DFT results

Crystal & Symmetry & Case & Functional & Remark & Result & observed \\
\hline
Ag4C4N4Te3S & Pm & - & HSE06 hybrid DFT & doubtful & k (589 nm) 0.000 & - \\
Ni3Ge4 & R-3m & - & SevenNet-l3i5 (machine-learned potential) & - & VRH shear modulus G 26.93 GPa; E_Hill 75.55 GPa; C11 149.5 GPa; C12 121.4 GPa; C13 106.1 GPa; C33 200.2 GPa & - \\
SnGa₂Mn₅ & I4̄m2 & - & GGA-PBEsol & not the ground state & calculated density 8.372 g/cc; nearest-neighbor distance averaged over all atoms 2.568 angstrom; length of lattice vector a 3.867 angstrom; length of lattice vector c 14.13 angstrom; avg. NN distance at the Sn site (12 neighbors) 2.699 angstrom & - \\
Cd₄Sb₂Se & I4/mmm & on the lattice of Cd4Sb2S & GGA-PBEsol & - & computed E_gap 0.00 eV & - \\
ordered AlP₀.₅Sb₀.₅ & Pmc2₁ & - & r2SCAN meta-GGA & - & ΔEf -0.44 eV per atom & - \\
Cs₂GeClBr₅ & I4mm & - & HSE06 hybrid DFT & - & ΔEf -1.32 eV per atom & - \\
HfBaAs₂O₈ & P3̄m1 & - & GGA-PBEsol & - & C13 25.03 GPa; C33 80.56 GPa; C44 37.60 GPa; Poisson's ratio νH in the Hill approximation 0.260; longitudinal wave velocity of the polycrystalline aggregate 4.705 km/s; isotropic aggregate VS 2.679 km/s & - \\
BiAg₃Ca₃P₂ & P6̄ & - & DFT-LDA & - & C44 42.55 GPa; Poisson's ratio νH in the Hill approximation 0.268; longitudinal wave velocity of the polycrystalline aggregate 4.474 km/s; isotropic aggregate VS 2.517 km/s; Debye temperature ΘD from the average sound velocity 304.4 K & - \\
CsRb2CdF5 & Immm & - & HSE06 hybrid DFT & - & length of lattice vector a 4.439 angstrom; lattice constant b 6.618 angstrom; length of lattice vector c 13.19 angstrom; calculated density 4.383 g/cc; nearest-neighbor distance averaged over all atoms 2.474 angstrom; d_min(Rb–first shell) 2.760 angstrom & - \\
AlCuNi & Imma & at 4.5 GPa & GGA-PBEsol & - & DOS within ~0.2 eV of EF 0.490 states/eV per atom & - \\
Y2RePt3Si4 & P-4m2 & +4.5% biaxial strain in the (001) plane, other dimensions held & r2SCAN meta-GGA & - & nearest-neighbor distance averaged over all atoms 2.641 angstrom; d_min(Re–first shell) 2.502 angstrom; first-shell Re bond distance (max.) 2.502 angstrom & - \\
Ir₂B₃ & P6₃/mmc & on the lattice of Co2B3 & GGA-PBEsol & - & DOS within ~0.2 eV of EF 0.246 states/eV per atom & - \\
Hf₂Si (dihafnium silicide) & I4/mcm & +1.5% uniaxial strain along [100] & r2SCAN meta-GGA & - & length of lattice vector c 5.149 angstrom; calculated density 11.45 g/cc; nearest-neighbor distance averaged over all atoms 2.720 angstrom; d_min(Si–first shell) 2.575 angstrom; first-shell Si bond distance (max.) 2.806 angstrom; average strain perpendicular to the loading direction -0.351 % & unstrained Hf2Si (tetragonal, I4/mcm): a = 6.48, c = 5.21 Å, density 11.7 g/cm³ (calculated from lattice constants) \\
MgSnPbTe₃ & C2/c & C2 order with 71% unlike pairs & AK13 & doubtful: a label or description may not fit the structure that was computed & energy at which optical absorption first reaches 10 per micrometre 1.393 eV; reflectivity at 589 nm 52.09 %; refractive index at 589 nm 4.756; k (589 nm) 2.565; refractive index at 193 nm 1.595; k (193 nm) 1.384 & - \\
TlY₂RbSe₄ & P6̄m2 & - & GGA-PBEsol & - & C13 26.11 GPa; C33 74.83 GPa; C44 24.73 GPa; Poisson's ratio νH in the Hill approximation 0.259; longitudinal wave velocity of the polycrystalline aggregate 3.599 km/s; isotropic aggregate VS 2.052 km/s & - \\
MnAgNaH₆ & F4̄3m & - & HSE06 hybrid DFT & - & largest local magnetic moment (spin contribution) 3.149 Bohr magnetons & - \\
Bi₃Zn₄K & P4/mmm & - & PET-OMat-S (machine-learned potential) & - & C11 33.93 GPa; C12 4.01 GPa; C13 13.51 GPa; C33 19.78 GPa; C44 -10.31 GPa & - \\
quadruple perovskite Bi₂CdCs₄Cl₁₂ & - & - & WC & doubtful: it includes the strain energy of another functional's geometry & ΔEf -1.53 eV per atom & - \\
Ti₂F₃Br₃ & Amm2 & - & r2SCAN+D3(BJ) & - & ΔEf -2.46 eV per atom & - \\
HfTaGe & P4/nmm & at 7.5 GPa & HSE06 hybrid DFT & - & computed E_gap 0.00 eV & - \\
ordered Si₀.₅Ge₀.₅ & Cm & - & HSE06 hybrid DFT & - & computed E_gap 0.87 eV & Si0.5Ge0.5 (alloy, amorphous): optical gap 1.45 eV (film, hydrogenated a-Si,Ge:H, about 50 at.% Ge, glow discharge, Tauc plot) \\
V₄C₂InSn & P6̄m2 & on the lattice of V4C2SnGe & SCAN+rVV10 & - & computed E_gap 0.00 eV & - \\
In₃Co₃Pd₂ & P6̄2m & - & GGA-PBEsol & - & net magnetization 0.50 Bohr magnetons per atom & - \\
SnNd₂LaO & P4/mmm & +1% biaxial strain in the (001) plane & GGA-PBEsol & doubtful: the cells may be in different spin or electronic states, so their differences needn't come from the stated change & net magnetization 1.60 Bohr magnetons per atom & - \\